DFT results

HISS run on O vacancy with added H near the amorphous ZrO2/amorphous Al2O3 interface, in the amorphous ZrO2, 5.4 Å away from interface 1 (remark: one site in one model; a lower structure may be missing; the passivant doesn't stay bonded at the defect; not checked against measurements) finished: energy gain on capture of a free H atom (positive if bound) without change of the charge state +2 = 1.30 eV
HISS run on O vacancy with added H near the amorphous HfO2/amorphous SiO2 interface, in the amorphous HfO2, 2.0 Å away from interface 1 (remark: one site in one model; the defect moves or rebonds away from this site; a lower structure may be missing; the passivant doesn't stay bonded at the defect; a nearby site is lower; a lower state of another sort isn't counted; not checked against measurements) finished: energy gain on capture of a free H atom (positive if bound) without change of the charge state +2 = 0.44 eV
r2SCAN run on •As≡Ga3 dangling bond with an added H, near the interface of HfO2 on GaAs(110), 1.1 Å into the GaAs from interface 2, lower (110) face of GaAs against HfO2 (remark: one site in one model; a lower structure may be missing; not checked against measurements) finished: energy gain on capture of a free H atom (positive if bound) without change of the charge state 0 = 3.00 eV, E_bind(H) (relative to the isolated atom, ε_F at the VBM of GaAs, positive if exothermic) = 2.92 eV, energy gain on capture of a neutral H atom from vacuum (Fermi level at the centre of the GaAs gap, positive if exothermic) = 2.50 eV, energy cost of removing the bound H as a free atom with E_F at the conduction band edge of GaAs = 2.07 eV
r2SCAN+rVV10 run on oxygen vacancy with an added hydrogen atom near the interface of amorphous HfO2 deposited on monolayer MoS2, in the amorphous HfO2, 1.1 Å away from interface 1 (remark: one site in one model; the defect moves or rebonds away from this site; includes a wider rearrangement of the stack; the passivant doesn't stay bonded at the defect; a broken-symmetry spin state; not checked against measurements) finished: energy gain on capture of a free H atom (positive if bound) without change of the charge state 0 = 2.89 eV
HISS run on N on O's site with added H near the interface of amorphous Al2O3 on β-Ga2O3(-201), interface 1, 3.3 Å deep in β-Ga2O3 (remark: one site in one model; the passivant doesn't stay bonded at the defect; not checked against measurements) finished: energy gain on capture of a free H atom (positive if bound) without change of the charge state +3 = 4.07 eV, energy gain on capture of a free H atom (positive if bound) without change of the charge state +1 = 4.31 eV
r2SCAN+rVV10 run on near-interfacial O-DB (backed by 2 Al, H added) in the amorphous Al2O3/1L-MoS2 stack, in the amorphous Al2O3, 1.3 Å away from interface 1 (remark: one site in one model; the defect moves or rebonds away from this site; includes a wider rearrangement of the stack; its depth differs with its charge; a lower structure may be missing; not checked against measurements) finished: H binding energy vs. the free atom, positive when bound, E_F at the 1L-MoS2 VBM = 4.42 eV
HSE06 run on N on O's site with added H near the interface of amorphous HfO2 on amorphous In2O3, 5.5 Å into the amorphous In2O3 from interface 1 (remark: one site in one model; includes a wider rearrangement of the stack; an unsure charge correction; the passivant doesn't stay bonded at the defect; a nearby site is lower; a lower state of another sort isn't counted; not checked against measurements) finished: energy gain on capture of a free H atom (positive if bound) without change of the charge state +5 = 2.19 eV
HSE06 run on O-site N with added H close to the a-Al2O3/a-InGaZn4O7 interface, in the amorphous InGaZn4O7, 6.4 Å away from interface 1 (remark: one site in one model; a nearby site is lower; a lower state of another sort isn't counted; includes a wider rearrangement of the stack; not checked against measurements) finished: energy gain on capture of a free H atom (positive if bound) without change of the charge state +5 = 3.62 eV, binding energy of H relative to a free H atom (positive if bound), Fermi level at midgap of amorphous InGaZn4O7 = 3.63 eV
HISS run on H-containing Si vacancy near the interface of Si3N4 on (001) Si, distance from interface 1 into the Si: 1.2 Å (remark: one site in one model; includes a wider rearrangement of the stack; its rebonding leaves an atom further out short of a bond; the passivant doesn't stay bonded at the defect; its depth differs with its charge; not checked against measurements) finished: energy gain on capture of a free H atom (positive if bound) without change of the charge state 0 = 2.68 eV
HSE06 run on O vacancy with added H near the SiO2/Si(001) interface, in the amorphous SiO2, 0.5 Å away from interface 1 (remark: one site in one model; not checked against measurements) finished: energy gain on capture of a free H atom (positive if bound) without change of the charge state +1 = 4.36 eV, energy gain on capture of a free H atom (positive if bound) without change of the charge state 0 = 1.12 eV, binding energy relative to an isolated H atom with the Fermi level at the Si valence band maximum (positive = bound) = 2.08 eV, H binding energy with respect to the isolated atom, Fermi energy at the centre of the Si band gap (positive if binding is favourable) = 1.52 eV, energy required to remove H as a free atom with E_F at the bottom of the Si conduction band = 1.25 eV
HISS run on Si vacancy with added H near the interface of SiO2 on Si0.75Ge0.25(001) strained to Si, d_int = 3.5 Å (in Si0.75Ge0.25, from interface #1) (remark: one site in one model; a nearby site is lower; a lower state of another sort isn't counted; includes a wider rearrangement of the stack; the defect moves or rebonds away from this site; not checked against measurements) finished: energy gain on capture of a free H atom (positive if bound) without change of the charge state 0 = 3.84 eV, energy gain on capture of a free H atom (positive if bound) without change of the charge state -1 = 3.84 eV, E_bind(H) (relative to the isolated atom, ε_F at the VBM of Si0.75Ge0.25, positive if exothermic) = 3.84 eV, energy gain on capture of a neutral H atom from vacuum (Fermi level at the centre of the Si0.75Ge0.25 gap, positive if exothermic) = 3.84 eV
r2SCAN run on nitrogen-vacancy–hydrogen complex near the interface of SiO2-capped polar GaN, Ga-face GaN(0001)/SiO2, interface no. 1, 1.3 Å on the GaN side (remark: one site in one model; the defect moves or rebonds away from this site; includes a wider rearrangement of the stack; an unsure charge correction; the passivant doesn't stay bonded at the defect; its depth differs with its charge; not checked against measurements) finished: E_bind(H) (relative to the isolated atom, ε_F at the VBM of GaN, positive if exothermic) = 2.61 eV
HISS run on N on Si's site with added H near the interface of HfO2 on Si(001), 8.2 Å into the Si from interface 2, the lower (001) face of Si against HfO2 (remark: one site in one model; not checked against measurements) finished: energy gain on capture of a free H atom (positive if bound) without change of the charge state +1 = 2.41 eV